DFT results

| Formula | Symmetry | Method | Calculated least direct gap [eV] | Calculated band gap with spin-orbit coupling [eV] | Calculated least direct gap with spin-orbit coupling [eV] |
|---|---|---|---|---|---|
| La₂HTe₂F | P-6m2 | HSE06 | 2.45 | 1.97 | 2.21 |
| C4H4ILiO5 | P21/c | HSE06 | 3.64 | 3.40 | 3.52 |